Computed values

Compound & Symmetry & Functional & Formation energy [eV per atom] \\
\hline
Sr4WSnO8 & P4/mmm & r2SCAN & -2.68 \\